Calculated properties

## zinc-blende InN (110) surface, 10.7 Å thick layer
DFT-PBE results
EA: 4.8 eV
measured: InN (P63mc): electron affinity = 5.8 eV (approximate value)

## CdI2-type SnSe2, 2D form, 3L
DFT-r2SCAN results
EA: 5.3 eV
measured: SnSe2 (P-3m1): electron affinity = 5.18 eV (n-type)